Calculated properties

formula  symmetry  system  functional  remark  result
BaAg2  No. 191  r2SCAN-optimized geometry  HSE06 + Boltzmann transport with a constant relaxation time  the same calculation in r2SCAN missed its lab check on Hall coefficients for a constant mean free path  ordinary weak-field Hall coefficient at 295 K (negative if electron-like) (field along a) -4.34 ×10⁻¹⁰ m³/C; ordinary weak-field Hall coefficient at 295 K (negative if electron-like) (field along c) -4.73 ×10⁻¹⁰ m³/C; ordinary weak-field Hall coefficient at 295 K (negative if electron-like) (averaged over directions) -4.47 ×10⁻¹⁰ m³/C
amorphous multicomponent oxide with In, Ga and Zn cations in a mole ratio of 1:1:4  -  O atom (neighbours Ga at 1.87 Å (which has 4 O), Zn at 2.02 Å (4 O), Zn at 2.08 Å (4 O), Zn at 2.31 Å (4 O); 2.75 Å from the defect) at an O vacancy holding one H (charge +1; as H on metal; the missing O was bonded to 2 Ga and 1 Zn; nearest metals Zn at 1.9 Å, Ga at 1.9 Å, Ga at 1.9 Å, Ga at 3.2 Å and Ga at 3.4 Å)  HSE06 ΔSCF on r²SCAN geometries  not checked against measurements; a learned potential made the glass; without the cell's charged background, about 0.2 eV higher per unit of positive charge  core-level O 1s binding-energy shift (relative to its element's mean in the defect-free film) 0.27 eV
wz-AlN with B on 25% of all cation sites, ordered into alternate cation layers along c  -  relaxed lattice, Al36B12N48 simulation cell  r2SCAN  the same calculation in r2SCAN+rVV10 missed its lab check  electromechanical coupling kt² 5.6 %
hydroxylated α-cristobalite SiO2(101) (single silanols, 4.9 OH/nm²)  -  surface O atom (bonded to Si, and to Al of the adsorbate; 0.3 Å below the adsorbate-free surface's top heavy atom) beside the adsorbed product of the step O-H* + AlMe2(OiPr) → O-AlMe(OiPr)* + CH4, θ = 0.61 nm⁻²  r²SCAN+rVV10  the product may have lower forms  bond length O-Si 1.59 Å; bond length O-Al (to the adsorbate) 1.73 Å
amorphous multicomponent oxide with In, Ga and Zn cations in a mole ratio of 3:2:1  -  O atom (bonded to 1 In and 2 Ga; 2.70 Å from the defect) at an O vacancy holding one H (charge +1; as H on metal; the missing O was bonded to 2 In and 2 Ga; nearest metals In at 2.0 Å, Ga at 2.3 Å, In at 2.3 Å, Ga at 2.4 Å and In at 2.9 Å)  LAK on r²SCAN geometries  such values missed their lab check; a learned potential made the glass; the sign means little, as η is near 1  quadrupole coupling C_Q of ¹⁷O -4.52 MHz
Cl2 adsorbed on Ru(0001), with a quarter layer of O in hcp hollows (2×2)  -  coverage 0.99 per nm², reacted: split into 2 × Cl (on Ru), 1 Cl-Cl bond opened  r²SCAN+rVV10  not checked against measurements; other products may be lower  reactive adsorption energy from the gas (negative if exothermic) -4.58 eV
Ti-site-substituted BaTiO3 in the perovskite structure (1 Ge per 8 f.u.)  -  unstressed R3m structure  r²SCAN+rVV10  not checked against measurements  largest displacement of O from its ideal site 0.05 Å
Rh2Ga9  No. 14  at the r2SCAN equilibrium geometry, lattice constants ordered b < a < c  PBEsol + Boltzmann transport with a constant relaxation time  the same calculation in r2SCAN missed its lab check on Hall coefficients for a constant mean free path  ordinary weak-field Hall coefficient at 295 K (negative if electron-like) (averaged over directions) 2.38 ×10⁻¹⁰ m³/C